According to optPBE-vdW, Zr substituting for Sc (5-fold site) in Sc3AlO6 [C2/m] (1 in 12) (remark: doubtful: it includes the strain energy of another functional's geometry) has a ΔE_sub of 1.80 eV.
At the r2SCAN level, Pt substituting for Mn in NaMnSi2O6 [C2/c] (1 in 4) shows a ΔE_sub of 5.07 eV.
At the r2SCAN+SOC level, Bi(Ge) in ZrNiGe [P4/nmm] (1 in every 8 substituted) shows a ΔE_sub of 1.85 eV.
According to HSE06, Ag substituting for Ni in Y12Ni6Sn [Im-3] (1 in 12) (remark: doubtful: it includes the strain energy of another functional's geometry) has a ΔE_sub of 0.55 eV.
According to PBEsol, La substituting for Ba (site 2 of 2) in Ba2NiP [R3m] (1 in 14) has a ΔE_sub of -0.32 eV.
At the PBEsol level, Sb(Te) (4-fold site) in CsAlTe2 [C2] (1 in every 16 substituted) shows a ΔE_sub of 1.77 eV.
At the PBEsol level, Bi(Sn) (next to 2 Ge and 2 Sn) in ordered Sn0.5Ge0.25Si0.25 [I212121] (1 in every 16 substituted) (remark: doubtful) shows a ΔE_sub of 0.53 eV.
According to HSE06, Si(Ge) in Ti2PtNiGe2 [P-4m2] (1 in every 8 substituted) has a ΔE_sub of -0.21 eV.